When a surface Zn atom (bonded to 2 F and O, and to O of the adsorbate; 0.2 Å below the adsorbate-free surface's top heavy atom) beside intact adsorbed iPrOH on fluorinated wurtzite ZnO(10-10) with 11.9 F per nm² (adsorbate coverage of 0.75 per nm²) is calculated with PBEsol ΔSCF on r2SCAN+rVV10 geometries (remark: its lab check passed, but had no case like this; the surface is metastable, as it has a lower form; its calibration, in a metal, may not carry over; a bond of the surface opens), the BE(Zn 2p3/2) relative to E$_{vac}$ of the surface prior to adsorption (single-line experimental calibration) is 1028.48 eV.